neodymium rhodium phosphide NdRh2P2 (P4/nmm, tetragonal), (101)-oriented surface, a half-occupied layer of Nd termination above RhP
functional: r2SCAN
directionally averaged tensile surface stress: 1.9 N/m

Ga5As3S3 (Pmm2), Ni on Ga's site, site 1a at 0 0 0, in the growth that favours it most
functional: r²SCAN with HSE06 band edges
formation energy (EF = Eg/2): 0.93 eV

W2O13P3 (P-1, triclinic), (001)-oriented surface, O termination above O and WO2
functional: r²SCAN+U
specific surface energy: 0.65 J/m²

magnesium hafnium nitride MgHfN2 (I41/amd, tetragonal), C substituting for N, in the growth that favours it most
functional: r²SCAN with HSE06 band edges
formation energy (EF = Eg/2): 1.76 eV

ferroelectric orthorhombic hafnium(IV) oxide, Sc substituting for Hf complexed with Ta substituting for Hf
functional: HSE06
remark: some electrons of Sc_Hf–Ta_Hf(-6) may be the host's own; Sc_Hf–Ta_Hf(-6) may not be converged
total magnetisation (charge state -6): 0 μB

cubic Y2O3 (Ia-3), Ca on Y's site next to N on O's site
functional: HSE06
metastable (3+/4+) defect level above the top of the valence band: 0.21 eV
metastable (3+/4+) defect level below the bottom of the conduction band: 5.45 eV
metastable (0/+) defect level above the top of the valence band: 2.39 eV
metastable (0/+) defect level below the bottom of the conduction band: 3.27 eV
metastable (-/0) defect level above the top of the valence band: 1.91 eV
metastable (-/0) defect level below the bottom of the conduction band: 3.75 eV

intermetallic ScRuGa (Imma, orthorhombic), (101)-oriented surface, a half-occupied layer of Ga termination above Sc
functional: r2SCAN
surface relaxation Δz of the outer Ga atoms (relative to the slab center, outward positive): -0.05 angstrom

titanium gold hydride Ti3AuH3 (Pm-3n, cubic), (100)-oriented surface, Ti2AuH2 termination above TiH
functional: r2SCAN
work function Φ: 4.03 eV

intermetallic Ca5Zn2In (I4/mcm, tetragonal), (101)-oriented surface, a half-occupied layer of Ca termination above Ca and Zn
functional: r2SCAN
surface relaxation Δz of the outer Ca atoms (relative to the slab center, outward positive): -0.12 angstrom

RhSbAs (P21/c, monoclinic), C substituting for As, in the growth that favours it most
functional: r²SCAN with HSE06 band edges
formation energy E_f of the defect with charge +1 for a Fermi level at the top of the valence band: 3.60 eV
formation energy E_f of the defect with charge 0 for a Fermi level at the top of the valence band: 3.98 eV
formation energy E_f of the defect with charge -1 for a Fermi level at the top of the valence band: 4.00 eV

copper cadmium indium selenide Cu2CdIn2Se5 (Cm, monoclinic), (001)-oriented surface, a half-occupied layer of Se termination above Cu and, on the other side, a half-occupied layer of Se termination above CuSe
functional: r²SCAN+rVV10
γ_avg: 0.72 J/m²
average of the principal surface stresses (mean of both faces, tension positive): 0.0 N/m

zinc-blende ZnSe, diffusion of Zn-site Ga via Zn vacancies, charge state -1
functional: r2SCAN
remark: this method missed its lab check
barrier to long-range migration in 3D: 1.67 eV

tetragonal dibarium magnesium disilicate, Ba-site vacancy, in the growth that favours it most
functional: r²SCAN with HSE06 band edges
remark: further charges may be stable
formation energy E_f of the defect with charge -1 for a Fermi level at the top of the valence band: 5.34 eV
formation energy E_f of the defect with charge -2 for a Fermi level at the top of the valence band: 7.75 eV

magnesium beryllium tin phosphide MgBeSn2P4 (I-4, tetragonal), (110)-oriented surface, BeSnP2 termination above P, from the bulk band edges
functional: HSE06
CBM depth below vacuum: 4.08 eV

Al2O3 (aluminum(III) oxide) (Pbcn, orthorhombic), Dy substituting for Al
functional: r²SCAN with HSE06 band edges
ZPL energy for electron capture by the +1 charge state: 6.16 eV
dFC (electron capture, initial charge state +1): 1.59 eV
mean phonon energy Eph for capture of an electron by the +1 charge state: 76 meV
lower bound on the Huang–Rhys factor S for electron capture in charge state +1: 21.0
classical energy barrier to non-radiative electron capture by the defect in charge state +1: 3.27 eV
Eem (radiative e⁻ capture, initial charge +1): 4.56 eV

Ti4Ba2O9F2 (C2/m, monoclinic), Al substituting for Ti, site 4i at 0.17 0 0.23
functional: HSE06
(-/0) defect level above the top of the valence band: 1.10 eV
(-/0) defect level below the bottom of the conduction band: 3.01 eV

hafnium iron silicide Hf3Fe2Si3 (Cmcm, orthorhombic), (010)-oriented surface, 2 Hf termination above 2 Si
functional: r2SCAN
Fe magnetic moment (topmost sites, within atomic spheres): 1.91 μB

rutile MgF2 (P42/mnm), S on F's site
functional: HSE06
remark: further charges may be stable
(+/3+) defect level above the top of the valence band: 2.66 eV
(+/3+) defect level below the bottom of the conduction band: 6.81 eV
(0/+) defect level above the top of the valence band: 3.06 eV
(0/+) defect level below the bottom of the conduction band: 6.41 eV
(-/0) defect level above the top of the valence band: 5.65 eV
(-/0) defect level below the bottom of the conduction band: 3.82 eV

intermetallic Mn7Pd9 (I4/mmm, tetragonal), (111)-oriented surface, Mn7Pd9 termination above Mn7Pd9
functional: r2SCAN
surface relaxation Δz of the outer Pd atoms (relative to the slab center, outward positive): -0.05 angstrom

potassium gold antimonide K3Au3Sb2 (R-3m, rhombohedral), Au-site vacancy, in the growth that favours it most
functional: r²SCAN+rVV10 with HSE06 band edges
formation energy (EF = Eg/2): 0.90 eV

diamond cubic elemental silicon (Fd-3m, cubic), B–vacancy pair
functional: HSE06
complex binding energy (Fermi energy at the valence band edge, energy cost of separating the pair): 0.86 eV
complex binding energy (Fermi energy at mid-gap, energy cost of separating the pair): 0.29 eV
complex binding energy (neutral pair from neutral constituents, energy cost of separating the pair): 0.86 eV

copper gold indium sulfide CuAuIn2S4 (Fmm2, orthorhombic), antisite Cu on the In sublattice, in the growth that favours it most
functional: r²SCAN with HSE06 band edges
remark: further charges may be stable
formation energy E_f of the defect with charge -1 for a Fermi level at the top of the valence band: 1.48 eV
formation energy E_f of the defect with charge -2 for a Fermi level at the top of the valence band: 2.74 eV

β-Si3N4 (P63/m), Al on Si's site next to O on N's site
functional: r2SCAN
metastable (-/0) defect level above the top of the valence band: 4.58 eV

scandium tungsten oxide Sc2WO6 (P42/mnm, tetragonal), Cl substituting for O, site 4f at 0.29 0.29 0
functional: r²SCAN with HSE06 band edges
remark: further charges may be stable
FWHM at room temperature of the luminescence from hole capture by a centre of charge 0: 0.67 eV

ordered Mg0.25Cd0.75S (P-43m, cubic), Er substituting for Cd, in the growth that favours it most
functional: r²SCAN+rVV10 with HSE06 band edges
formation energy (EF = Eg/2): 0.41 eV

B13C2 (R-3m, rhombohedral), neutral C-site vacancy, C-rich
functional: r2SCAN
E_f (unrelaxed): 3.40 eV

C12H16CaK2N12O16 (C2/m), N vacancy, site 4g at 0 0.15 0, in equilibrium with the phases into which the crystal would decompose
functional: r²SCAN+rVV10 with HSE06 band edges
remark: further charges may be stable
formation energy (EF = Eg/2): 1.95 eV

NbPdSi (Pnma), (210) surface, ending in Si over Nb
functional: r2SCAN
directionally averaged tensile surface stress: 2.8 N/m

ZrPtGa (P-62c), (10-10) surface, ending in half a plane of Ga over Zr
functional: r2SCAN
work function Φ: 4.23 eV

zircon (ZrSiO4), oxygen–silicon divacancy
functional: r2SCAN
remark: the host may rearrange around v_O–v_Si(+1); v_O–v_Si can rearrange into a lower defect
metastable (0/+) defect level above the top of the valence band: 1.72 eV

intermetallic YScNi2Al (Imm2, orthorhombic), (101)-oriented surface, a half-occupied layer of Al termination above Y
functional: r2SCAN
work function Φ: 3.17 eV

platinum boride Pt4B3 (C2/c, monoclinic), (110)-oriented surface, B termination above Pt and Pt
functional: r2SCAN
surface relaxation Δz of the outer B atoms (relative to the slab center, outward positive): -0.49 angstrom